Simulation summary

CsTi2As2 (I4/mmm) | r2SCAN | E_f -0.84 eV/atom
TiVMo (Pnma) | r2SCAN | D_calc 7.07 g/cm3 | ΔE vs. competing phases 56 meV/atom | E_coh 5.04 eV/atom | density of states at the Fermi level 1.02 per eV per atom